mBEEF predicts that Bi at the Sn position (Bi_Sn) in a sheet of TiNiSnS3 (1 in 6) (remark: doubtful) has a work function of 4.63 eV.

AM05 predicts that a sheet of ZrF4 (Ccce) (1 layer) has a hole effective mass mh* harmonically averaged over directions of 4.149 m_e.

PET-OMat-S (machine-learned potential) predicts that a neutral Al interstitial in InAl5Sb6 (Pm) (24-atom cell, from the pure elements) has an energy of formation of 1.92 eV.

SevenNet-l3i5 (machine-learned potential) gives Ti at the Sc position (Ti_Sc) in Y2ScAlO6 (R-3) (1 in 4) a substitution energy E_sub of 1.40 eV.